DFT results

Within r2SCAN+U, Ca<sub>2</sub>ScWO<sub>6</sub> (P2<sub>1</sub>/c, no. 14) is found to have an rms vibrational amplitude of Ca in the a direction at 298 K of 0.083 Å, a Ca rms displacement from equilibrium along b, ⟨u_b²⟩^(1/2), at 298 K of 0.082 Å, a r.m.s. amplitude of thermal vibration of Ca along the c-axis at T = 298 K of 0.086 Å, an rms vibrational amplitude of Sc in the a direction at 298 K of 0.062 Å, a Sc rms displacement from equilibrium along b, ⟨u_b²⟩^(1/2), at 298 K of 0.064 Å and a r.m.s. amplitude of thermal vibration of Sc along the c-axis at T = 298 K of 0.061 Å.
Within DFT (r2SCAN), CdZnS2 (Pmn21) is found to have a single-crystal elastic constant C44 of 21.6 GPa, a single-crystal elastic constant C55 of 20.4 GPa and a single-crystal elastic constant C66 of 23.2 GPa.
CuMnCrS<sub>4</sub> (Imma, no. 74) was studied in DFT (r2SCAN), where its rms vibrational amplitude of Cr in the a direction at 298 K equals 0.076 Å, its Cr rms displacement from equilibrium along b, ⟨u_b²⟩^(1/2), at 298 K equals 0.072 Å, its r.m.s. amplitude of thermal vibration of Cr along the c-axis at T = 298 K equals 0.075 Å, its rms vibrational amplitude of S in the a direction at 298 K equals 0.079 Å, its S rms displacement from equilibrium along b, ⟨u_b²⟩^(1/2), at 298 K equals 0.078 Å and its r.m.s. amplitude of thermal vibration of S along the c-axis at T = 298 K equals 0.079 Å.
Within r2SCAN + SOC, conduction electrons in Cs<sub>2</sub>Hg<sub>3</sub>Ge<sub>2</sub>S<sub>8</sub> (P-1, no. 2) is found to have a Seebeck coefficient at 600 K and a carrier concentration of 1e+18 cm⁻³ of -478 μV K⁻¹, a Seebeck coefficient at 600 K and a carrier concentration of 1e+19 cm⁻³ of -286 μV K⁻¹, a Seebeck coefficient at 600 K and a carrier concentration of 1e+20 cm⁻³ of -138 μV K⁻¹ and a Seebeck coefficient at 600 K and a carrier concentration of 1e+21 cm⁻³ of -54 μV K⁻¹.
NASICON-type AgHf<sub>2</sub>(PO<sub>4</sub>)<sub>3</sub> was studied in DFT (r2SCAN), where its r.m.s. amplitude of thermal vibration of Ag along the c-axis at T = 298 K equals 0.089 Å, its rms vibrational amplitude of silver in a direction perpendicular to c at 298 K equals 0.396 Å, its r.m.s. amplitude of thermal vibration of Hf along the c-axis at T = 298 K equals 0.064 Å, its rms vibrational amplitude of hafnium in a direction perpendicular to c at 298 K equals 0.071 Å, its r.m.s. amplitude of thermal vibration of P along the c-axis at T = 298 K equals 0.080 Å and its rms vibrational amplitude of phosphorus in a direction perpendicular to c at 298 K equals 0.071 Å.
Within DFT (r2SCAN), YMgAlGe<sub>2</sub> (P3m1, no. 156) is found to have an electron-phonon interaction constant λ<sub>el</sub>-ph of 0.18, a relative contribution of the three lowest phonon branches to λ of 19 %, a superconducting T<sub>c</sub> of 0.00 K, an anisotropic superconducting transition temperature of 0.00 K, a renormalized Sommerfeld coefficient γ<sub>0</sub>(1 + λ<sub>ep</sub>) of 2.3 mJ/(K² mol of formula units) and an electronic density of states N(E<sub>F</sub>) for both spin directions of 0.16 per eV per atom.
Zr<sub>10</sub>Ga<sub>6</sub>C (P-31m, no. 162) was studied in DFT (r2SCAN), where its superconducting gap Δ equals 0.49 meV, its relative variation of the superconducting energy gap Δ equals 47 %, its London magnetic penetration depth equals 110 nm, its ξ equals 59 nm, its renormalized Sommerfeld coefficient γ<sub>0</sub>(1 + λ<sub>ep</sub>) equals 50 mJ/(K² mol of formula units) and its electronic density of states N(E<sub>F</sub>) for both spin directions equals 0.75 per eV per atom.
Ca2V3O8 (C2/m) was studied in r2SCAN+U, where its Ca root mean square displacement (1D RMSD) at 298 K equals 0.079 Å, its V root mean square displacement (1D RMSD) at 298 K equals 0.071 Å and its O root mean square displacement (1D RMSD) at 298 K equals 0.082 Å.
Within HSE06 + SOC, Cu<sub>2</sub>HgSnS<sub>4</sub> (Pmn2<sub>1</sub>, no. 31) is found to have a S<sub>a</sub> (undoped, 600 K) of -467 μV K⁻¹, a S<sub>a</sub> (undoped, 900 K) of -295 μV K⁻¹, an intrinsic b-axis thermopower at 600 K of -441 μV K⁻¹, an intrinsic b-axis thermopower at 900 K of -308 μV K⁻¹, a Seebeck coefficient along c at zero doping and T = 600 K of -529 μV K⁻¹ and a Seebeck coefficient along c at zero doping and T = 900 K of -339 μV K⁻¹.
K<sub>4</sub>PbO<sub>4</sub> (P-1, no. 2) was studied in DFT (r2SCAN), where its rms vibrational amplitude of K in the a direction at 298 K equals 0.137 Å, its K rms displacement from equilibrium along b, ⟨u_b²⟩^(1/2), at 298 K equals 0.143 Å, its r.m.s. amplitude of thermal vibration of K along the c-axis at T = 298 K equals 0.146 Å, its rms vibrational amplitude of Pb in the a direction at 298 K equals 0.099 Å, its Pb rms displacement from equilibrium along b, ⟨u_b²⟩^(1/2), at 298 K equals 0.103 Å and its r.m.s. amplitude of thermal vibration of Pb along the c-axis at T = 298 K equals 0.109 Å.
DyNiSO₇H₃ (Pnma, orthorhombic) was studied in r2SCAN+U, where its rms vibrational amplitude of Dy in the a direction at 298 K equals 0.068 Å, its Dy rms displacement from equilibrium along b, ⟨u_b²⟩^(1/2), at 298 K equals 0.108 Å, its r.m.s. amplitude of thermal vibration of Dy along the c-axis at T = 298 K equals 0.078 Å, its rms vibrational amplitude of Ni in the a direction at 298 K equals 0.079 Å, its Ni rms displacement from equilibrium along b, ⟨u_b²⟩^(1/2), at 298 K equals 0.072 Å and its r.m.s. amplitude of thermal vibration of Ni along the c-axis at T = 298 K equals 0.077 Å.
Within r2SCAN+U and HSE06, Mg<sub>14</sub>FeCrO<sub>16</sub> (Pmmm, no. 47) is found to have a static k value of 10.5.
Within DFT (r2SCAN), La2O2(O2) (C2/m) is found to have a per cent change in a-axis length for a unit-cell volume change of 1 per cent of 0.31, a relative change in lattice constant b (%) for a volume expansion of 1% of 0.27 and a percent c-axis strain at 1% volumetric strain of 0.44.
Within r2SCAN + SOC, holes in LiNbO3-type MgSnO<sub>3</sub> is found to have a Seebeck coefficient at 900 K and a carrier concentration of 1e+18 cm⁻³ of 893 μV K⁻¹, a Seebeck coefficient at 900 K and a carrier concentration of 1e+19 cm⁻³ of 694 μV K⁻¹, a Seebeck coefficient at 900 K and a carrier concentration of 1e+20 cm⁻³ of 496 μV K⁻¹ and a Seebeck coefficient at 900 K and a carrier concentration of 1e+21 cm⁻³ of 299 μV K⁻¹.
Gd<sub>2</sub>HfO<sub>5</sub> (C2/c, no. 15) was studied in DFT (r2SCAN), where its per cent change in a-axis length for a unit-cell volume change of 1 per cent equals 0.18, its relative change in lattice constant b (%) for a volume expansion of 1% equals 0.34 and its percent c-axis strain at 1% volumetric strain equals 0.42.
Within r2SCAN + SOC, holes in Bi<sub>3</sub>O<sub>3</sub>(AsO<sub>4</sub>) (R3m, no. 160) is found to have a Seebeck coefficient at 900 K and a carrier concentration of 1e+18 cm⁻³ of 815 μV K⁻¹, a Seebeck coefficient at 900 K and a carrier concentration of 1e+19 cm⁻³ of 616 μV K⁻¹, a Seebeck coefficient at 900 K and a carrier concentration of 1e+20 cm⁻³ of 418 μV K⁻¹ and a Seebeck coefficient at 900 K and a carrier concentration of 1e+21 cm⁻³ of 218 μV K⁻¹.